crystal	theory	result
P6$_{3}$/mmc Ti(0001)/Fd$\bar{3}$m C(111) interface	r2SCAN+rVV10	shortest distance across the interface 2.07 Å
Im$\bar{3}$m Ta(100)/Pnma Ni$_{2}$Si(001) interface, lattice match 4	r2SCAN+rVV10	W$_{sep}$ 4.64 J m-2; shortest distance across the interface 2.36 Å; work function of Ta minus that of Ni$_{2}$Si -0.621 eV